{"formula": "wurtzite AlN", "sg": "P63mc", "case": "C on Al's site, net spin 1 μB at charge 0 and 0 μB at charge -1", "xc": "DD-r2SCAN", "acceptor ionization energy (0/−1) [eV]": 4.62, "(0/−1) charge transition level below the CBM [eV]": 2.03}
{"formula": "ZrSiO4", "sg": "I41/amd", "case": "O vacancy (V_O), net spin 1 μB at charge +1 and 0 μB at charge 0", "xc": "r²SCAN", "remark": "one charge is never the lowest (negative U); this method missed its lab check", "(+1/0) charge transition level above the VBM [eV]": 2.24, "donor ionization energy (+1/0) [eV]": 3.00}
{"formula": "alpha-Al2O3", "case": "substitutional C on the O site (C_O)", "xc": "r2SCAN with HSE06 band edges", "remark": "a charge may not be stable; an unsure finite-size correction; the carriers may be the host's own; the host's gap may be too narrow", "(+6/+5) charge transition level above the VBM [eV]": 0.07, "(+6/+5) charge transition level below the CBM [eV]": 8.04}
{"formula": "B-site Fe substitutional in a freestanding hexagonal BN sheet", "xc": "dielectric-dependent range-separated hybrid r2SCAN", "remark": "such values missed their lab check", "(+1/0) charge transition level above the VBM [eV]": 0.64, "ε(+1/0) − E_vac [eV]": -7.20, "acceptor ionization energy (0/−1) [eV]": 4.91, "ε(0/-1) − E_vac [eV]": -2.94}
{"formula": "wurtzite GaN", "sg": "P63mc", "case": "Mn on Ga's site next to a vacancy of N, in its lowest form at each charge", "xc": "r²SCAN", "remark": "not checked against measurements", "acceptor ionization energy (0/−1) [eV]": 2.32, "dε(0/-1)/dP, referenced to the VBM [meV/GPa]": -9, "d[E_C − ε(0/-1)]/dP [meV/GPa]": 45}
{"formula": "HfZrO4", "sg": "Pc", "case": "interstitial O, net spin 1 μB at charge +1 and 0 μB at charge 0", "xc": "DD-r2SCAN", "remark": "one charge is never the lowest (negative U)", "(+1/0) charge transition level above the VBM [eV]": 1.13, "donor ionization energy (+1/0) [eV]": 5.20}
{"formula": "1T-HfS2", "sg": "P-3m1", "case": "substitutional B on the S site (B_S)", "xc": "DD-RSH-CAM", "remark": "not converged with the cell's size; an unsure finite-size correction", "(+5/+3) charge transition level above the VBM [eV]": 1.01, "(+5/+3) charge transition level below the CBM [eV]": 1.06}
{"formula": "β-Ga2O3", "sg": "C2/m", "case": "Zn on Ga's site, on the Ga site with 4 O neighbours at a mean 1.84 Å, net spin 1 μB at charge 0 and 0 μB at charge -1, in a metastable form at charge -1", "xc": "HSE", "acceptor ionization energy (0/−1) [eV]": 1.01, "(0/−1) charge transition level below the CBM [eV]": 3.20, "expt.": "Ga2O3 (β, C2/m): defect level above the valence band 0.79 eV (film, for Zn, deep acceptor, Zn on Ga site, Mg-Zn co-doped, optical absorption)"}
{"formula": "Si2CN4", "sg": "Aea2", "case": "Fe at an interstitial site (Fe_i)", "xc": "HSE", "remark": "a lower state may be missing; less sure for a partly filled d or f shell; a charge may not be stable; the carriers may be the host's own; the host's gap may be too narrow; this method missed its lab check", "(−2/−3) charge transition level above the VBM [eV]": 5.62, "(−2/−3) charge transition level below the CBM [eV]": 0.16}
{"formula": "an extra Rh atom in amorphous Ga2O3", "case": "mean over cells' lowest sites", "xc": "DD-PBE0 on r2SCAN geometries", "remark": "not checked against measurements; a learned potential made the glass", "(+3/+2) charge transition level above the VBM [eV]": 2.19, "(+2/+1) charge transition level above the VBM [eV]": 3.24}
{"formula": "amorphous SrTiO3 with one added Mo atom", "case": "mean over cells' lowest sites", "xc": "r²SCAN", "remark": "not checked against measurements; a learned potential made the glass", "(+6/+5) charge transition level above the VBM [eV]": 1.06, "(+5/+4) charge transition level above the VBM [eV]": 1.61, "(+4/+3) charge transition level above the VBM [eV]": 2.13, "(+3/0) charge transition level above the VBM [eV]": 2.86}
{"formula": "MgZnO2", "sg": "Pmc21", "case": "substitutional Sc on the Zn site (Sc_Zn), an ordered alloy", "xc": "DD-RSH-CAM + a hydrogenic model with r2SCAN's band mass", "remark": "less sure for a partly filled d or f shell; the host's gap may be too wide; this method missed its lab check", "(+1/0) charge transition level above the VBM [eV]": 5.65, "donor ionization energy (+1/0) [eV]": 0.08}